Calculated properties

[PET-OMat-S (machine-learned potential)] monoclinic HfTa3C4 (C2/m), +2% biaxial strain in the (100) plane: volume = 11.8 Å^3/atom
[GFN1-xTB (tight binding)] tetragonal SnSi9 (I-4m2): volume = 22.8 Å^3/atom